Simulation summary

HSE06 hybrid DFT predicts that Tl2NiHfO6 in R3 has a computed bandgap of 1.80 eV.
GW (G₀W₀@r²SCAN) predicts that rhombohedral thallium bismuth sulfide in R$\bar{3}$m has a computed bandgap of 0.93 eV. As measured, it has a band gap of 0.4 eV.
HSE06 hybrid DFT predicts that Sr2Mg12Sn7 in P-3 has a computed bandgap of 0.00 eV.
r2SCAN meta-GGA predicts that Mo12NiSi3 in Pmmm has a computed bandgap of 0.00 eV.
r²SCAN+rVV10 predicts that TlAgInCl6 in C2, No. 5 has a computed bandgap of 0.44 eV.
HSE06 hybrid DFT predicts that monoclinic gold gallium telluride (AuGaTe$_{4}$) in C2/m has a computed bandgap of 0.00 eV.
HSE06 hybrid DFT predicts that orthorhombic MnCuGeS$_{4}$ in Imma has a computed bandgap of 0.00 eV.
r2SCAN meta-GGA gives rhombohedral chromium rhodium carbide (Cr$_{2}$RhC) in R3m a computed bandgap of 0.00 eV.
HSE06 hybrid DFT predicts that LiNbO3-type zinc metatitanate in R3c has a computed bandgap of 4.57 eV. Experiment gives ZnTiO3 (R-3) a band gap of 3.06 eV.
r2SCAN meta-GGA gives Ni2Pt8Zn in C2/m a computed bandgap of 0.00 eV.
HSE06 hybrid DFT gives hexagonal Eu$_{4}$OBr$_{6}$ in P6$_{3}$mc a computed bandgap of 3.12 eV.
HSE06 hybrid DFT predicts that orthorhombic Ca$_{2}$GeS$_{4}$ in Ama2 has a computed bandgap of 3.62 eV.